Computed values

ZrMoPd6 (space group P4/mmm) | r2SCAN meta-GGA | ρ_calc: 11.07 g/cm3 | ΔE vs. competing phases: 62 meV per atom | atomization energy per atom: 4.91 eV atom⁻¹ | DOS at EF: 0.47 per eV per atom